Calculated properties

We ran PET-MAD, on structures that it relaxed and DFT didn't on the (10$\bar{1}$) surface plane of Ni$_{5}$O$_{6}$ (space group C2/m, monoclinic) (remark: on (10−1), with the saddle 0.43 eV below the gas) and found that its E$_{a}$(H$_{2}$O(g) dissociative adsorption, MLIP//MLIP) is 0.00 eV.
We ran PET-MAD, on structures that it relaxed and DFT didn't on the (131) surface plane of N$_{6}$Ti$_{5}$Zr (space group C2/m, monoclinic) (remark: on (131), with the saddle 0.36 eV below the gas) and found that its E$_{a}$(H$_{2}$O(g) dissociative adsorption, MLIP//MLIP) is 0.00 eV.
When the (0001) surface plane of C$_{2}$SnTi$_{3}$ MAX phase is calculated with PET-MAD, on structures that it relaxed and DFT didn't (remark: on the Ti side of (0001), with the saddle 0.86 eV below the gas), the E$_{a}$(H$_{2}$O(g) dissociative adsorption, MLIP//MLIP) is 0.00 eV.
We ran PET-MAD, on structures that it relaxed and DFT didn't on the (0001) surface plane of CHf$_{2}$Sn MAX phase (space group P6$_{3}$/mmc, hexagonal) (remark: on the Hf side of (0001), with the saddle 0.78 eV below the gas) and found that its E$_{a}$(H$_{2}$O(g) dissociative adsorption, MLIP//MLIP) is 0.00 eV.
We ran PET-MAD, on structures that it relaxed and DFT didn't on the (121) surface plane of GdFeO3-type O$_{3}$VY (remark: on (121), with the saddle 0.93 eV below the gas) and found that its E$_{a}$(H$_{2}$O(g) dissociative adsorption, MLIP//MLIP) is 0.00 eV.
We ran PET-MAD, on structures that it relaxed and DFT didn't on the (100) surface plane of BiIn$_{4}$Te$_{3}$ (space group I4/mmm, tetragonal) (remark: on (100), O next to In, H to Te) and found that its E$_{a}$(H$_{2}$O(g) dissociative adsorption, MLIP//MLIP) is 0.88 eV, its dissociation barrier of adsorbed H$_{2}$O (MLIP, on MLIP-relaxed structures) is 1.34 eV, its transition-state energy E$_{TS}$ for dissociative adsorption of H$_{2}$O (ML force field for both relaxation and energies) is 0.883 eV and its MLIP energy of adjacent coadsorbed H$_{2}$O fragments (MLIP-relaxed structures) is 0.44 eV.
We ran PET-MAD, on structures that it relaxed and DFT didn't on the (131) surface plane of Co$_{5}$Fe (space group Cmmm, orthorhombic) (remark: on (131), with the saddle 0.14 eV below the gas) and found that its E$_{a}$(H$_{2}$O(g) dissociative adsorption, MLIP//MLIP) is 0.00 eV.
When the (001) surface of Ca2Pd2Ag (space group Immm) is calculated with PET-MAD, on structures that it relaxed and DFT didn't (remark: on (001), with the saddle 0.67 eV below the gas), the E$_{a}$(H$_{2}$O(g) dissociative adsorption, MLIP//MLIP) is 0.00 eV.